DFT results

- ThPt2Si2 in I4/mmm, -2.4% (100) biaxial strain: PET-MAD-S 1.6 (machine-learned potential) total energy per atom referenced to zero strain 17.74 meV atom⁻¹, mean in-plane normal stress in the tension-positive convention -6.840 GPa
- La2Al3In in Pmm2, +2% (001) biaxial strain, out-of-plane dimension fixed: PET-OMAD-S (machine-learned potential) total energy per atom referenced to zero strain 7.006 meV atom⁻¹, mean in-plane normal stress in the tension-positive convention 2.159 GPa
- AlB4N4P in R3m, +1.5% (0001) biaxial strain: GFN1-xTB (tight binding) total energy per atom referenced to zero strain 4.928 meV atom⁻¹, mean in-plane normal stress in the tension-positive convention 6.614 GPa
- Sr2TiSnO6 in Fm-3m, uniaxial ε_[110] = +3%, ε_⊥ = 0: PET-OMat-S (machine-learned potential) total energy per atom referenced to zero strain 9.535 meV atom⁻¹, uniaxial normal stress (compression negative) 7.539 GPa
- LaFe3B4O12 in R32, -0.75% biaxial strain in the (0001) plane: PET-OMat-S (machine-learned potential) (remark: not the ground state) total energy per atom referenced to zero strain 1.320 meV atom⁻¹, mean in-plane normal stress in the tension-positive convention -2.687 GPa
- HfZr2N3 in C2/m, -3% [001] uniaxial strain: SevenNet-0 (machine-learned potential) total energy per atom referenced to zero strain 8.128 meV atom⁻¹, uniaxial normal stress (compression negative) -7.161 GPa
- SnSSe in Cm, -1.6% biaxial strain in the (001) plane: PET-OMat-S+D3(BJ) (machine-learned potential) total energy per atom referenced to zero strain 5.482 meV atom⁻¹, mean in-plane normal stress in the tension-positive convention -2.372 GPa
- ScGa2PO7 in Cm, +0.75% uniaxial strain along [010]: PET-OMat-S (machine-learned potential) total energy per atom referenced to zero strain 0.232 meV atom⁻¹, uniaxial normal stress (compression negative) 0.816 GPa
- O3-NaScO2 in R-3m, +2.4% uniaxial strain along [0001]: PBE total energy per atom referenced to zero strain 3.187 meV atom⁻¹, uniaxial normal stress (compression negative) 3.766 GPa
- magnesium tin nitride (MgSnN2) in R3m, uniaxial ε_[0001] = +3%, ε_⊥ = 0: PBE total energy per atom referenced to zero strain 8.215 meV atom⁻¹, uniaxial normal stress (compression negative) 6.043 GPa
- WSSe, sheet, +0.8% biaxial strain in its plane: PBE total energy per atom referenced to zero strain 1.565 meV atom⁻¹, average in-plane stress σ_2D (+ tensile, − compressive) 1.233 N/m
- HfNbO4 in P-4m2, -1% biaxial strain in the (001) plane: PBE total energy per atom referenced to zero strain 4.279 meV atom⁻¹, mean in-plane normal stress in the tension-positive convention -5.886 GPa
- PtCo2Ni in P3m1, -2.4% uniaxial strain along [1-100]: EAM (force field) total energy per atom referenced to zero strain 3.004 meV atom⁻¹, uniaxial normal stress (compression negative) -3.284 GPa
- δ-tungsten mononitride in P-6m2, +1.2% [1-100] uniaxial strain: PET-MAD-S 1.6 (machine-learned potential) total energy per atom referenced to zero strain 1.897 meV atom⁻¹, uniaxial normal stress (compression negative) 4.861 GPa
- MgRuSn4 in I4/mcm, -1.2% (001) biaxial strain: PBE total energy per atom referenced to zero strain 3.038 meV atom⁻¹, mean in-plane normal stress in the tension-positive convention -1.911 GPa
- zinc-blende aluminum nitride, +0.8% (001) biaxial strain: MEAM (force field) total energy per atom referenced to zero strain 0.735 meV atom⁻¹, mean in-plane normal stress in the tension-positive convention 1.380 GPa
- titanium nitride (TiN), -3% [001] uniaxial strain: MEAM (force field) total energy per atom referenced to zero strain 18.08 meV atom⁻¹, uniaxial normal stress (compression negative) -21.17 GPa
- Ni7Au in Fm-3m, shear strain of +4.5% between the [110] and [001] directions: MACE-MPA-0 (machine-learned potential) total energy per atom referenced to zero strain 9.004 meV atom⁻¹, shearing stress (τ) 5.418 GPa
- MnFeTi4O8 in F-43m, +2% (001) biaxial strain, out-of-plane dimension fixed: PBEsol (remark: doubtful) total energy per atom referenced to zero strain 9.646 meV atom⁻¹
- elpasolite (dipotassium sodium hexafluoroaluminate), +3% (110) biaxial strain: revPBE+D3(BJ) total energy per atom referenced to zero strain 6.751 meV atom⁻¹, mean in-plane normal stress in the tension-positive convention 2.468 GPa
- InGaSSe in R3m, +1.6% (0001) biaxial strain: PBE+D3(BJ) total energy per atom referenced to zero strain 3.665 meV atom⁻¹, mean in-plane normal stress in the tension-positive convention 1.492 GPa
- MoPb2 in P6422, uniaxial ε_[1-100] = -2.25%, ε_⊥ = 0: PBEsol total energy per atom referenced to zero strain 6.059 meV atom⁻¹, uniaxial normal stress (compression negative) -3.962 GPa
- Ba2ScNbO6 in P4/mmm, +0.5% [110] uniaxial strain: r2SCAN total energy per atom referenced to zero strain 0.229 meV atom⁻¹, uniaxial normal stress (compression negative) 1.276 GPa
- SnGeSi14 in P-42m, +1.6% (001) biaxial strain: PBE total energy per atom referenced to zero strain 4.976 meV atom⁻¹, mean in-plane normal stress in the tension-positive convention 2.317 GPa